DFT results

Calculations on one impact of a neutral 25 eV Kr atom on clean Si(100) surface with the p(2×2) buckled-dimer reconstruction (perpendicular incidence, nominal impact point 0.1 Å from the topmost Si, incidence axis 0.10 Å from Si in the top layer and 1.82 Å from Si 1.4 Å below that layer, T_s = 0 K, evaluated at the projectile's force maximum) with r²SCAN (remark: not checked against measurements; one trajectory, not a mean) yield an E_pot relative to the resting slab plus the isolated projectile of 5.96 eV.
With r²SCAN, we obtain for one impact of a neutral 25 eV Ar atom on β-Si3N4(0001) with 6.0 NH2 and 6.0 NH per nm² (incident along the normal, aimed at a point 0.1 Å from the highest Si atom, on a line that passes 0.52 Å from H 0.9 Å above the top and 0.98 Å from N at the top, slab at 0 K, at the moment of the greatest force on the projectile) (remark: not checked against measurements; one trajectory, not a mean) an E_pot relative to the resting slab plus the isolated projectile of 15.08 eV.
With HSE06 on r2SCAN geometries, we obtain for one impact of a neutral 25 eV Ar atom on initially bare monoclinic HfO2(-111), after adding 10.7 HF per nm² (0° incidence, aim 0.1 Å from the highest Hf atom, line of flight 1.08 Å from F at +1.5 Å and 1.79 Å from F at +0.9 Å relative to the top, T_slab = 0 K, at the peak of the force on the projectile) (remark: not checked against measurements; one trajectory, not a mean) an E_pot relative to the resting slab plus the isolated projectile of 11.65 eV.